First-principles data

formula & space group & case & method & remark & ⁹¹Zr dipolar hyperfine term T (A∥ = a_iso + 2T) [MHz] \\
\hline
baddeleyite (O₂Zr) & - & N-on-O substitution next to a N-on-O substitution, charge +2, spin 1, on the O site with 3 Zr at a mean 2.09 Å and the O site with 3 Zr at a mean 2.09 Å, about C1 symmetry, nucleus: Zr with 6 O at 2.03 to 2.31 Å and 1 N at 2.35 Å, 3.13 Å from the atom with the most spin & PBEsol on HSE06 geometries & the ground state is unsure; the isotropic part lacks core polarization & -4.09 \\
ordered Hf₀.₅Zr₀.₅O₂ & Pc & Pt-on-Hf substitution, polar orthorhombic phase, Hf and Zr in alternate (001) planes, charge -3, spin 1/2, about C1 symmetry, nucleus: Zr with 7 O at 2.02 to 2.33 Å and 1 Pt at 2.77 Å, 2.77 Å from the atom with the most spin & PBEsol on HSE06 geometries & hardly checked against measurements for such a metal; this charge is never the stable one; the isotropic part lacks core polarization & -1.01 \\